When boron antimonide (F-43m, No. 216) is calculated with PBEsol (remark: without LO-TO splitting), the highest phonon wavenumber at q = 0 (without LO–TO splitting) is 597 cm⁻¹.